When a c-HfO₂ (111) slab in vacuum (Fm-3m, 4 cation layers) (clean surface, symmetry-constrained) is calculated with one-shot HSE06 on r²SCAN+rVV10 orbitals and geometries (remark: not checked against measurements; keeps its phase only while its symmetry is held), the E_surf (mean of both faces) is 0.98 J m⁻² and the energy above the bulk monoclinic (P21/c) polymorph is 574.9 meV per cation.
When a freestanding (1̄01)-oriented monoclinic Hf₀.₅Zr₀.₅O₂ (P21/c) thin film with a thickness of 8 cation layers (hafnium and zirconium occupying alternate planes, 1 HCl added to each face of the 35 Å² cell) is calculated with r²SCAN on r²SCAN+rVV10 geometries (remark: not checked against measurements), the E_surf (mean of both faces, relative to the crystal and free HCl at 0 K) is 0.49 J m⁻², the E − E_ref (ref.: bulk monoclinic P21/c with isolated HCl at 0 K) is 134.7 meV per cation and the reaction energy per HCl taken up by the bare film (negative if exothermic) is -2.263 eV.
When a freestanding (011)-oriented monoclinic ZrO₂ (P21/c) thin film with a thickness of 6 cation layers (before adsorption) is calculated with LDA on r²SCAN+rVV10 geometries (remark: not checked against measurements), the E_surf (mean of both faces) is 1.68 J m⁻², the energy above the bulk monoclinic (P21/c) polymorph is 664.5 meV per cation and the absolute value of the vacuum-level discontinuity across the film is 0.00 eV.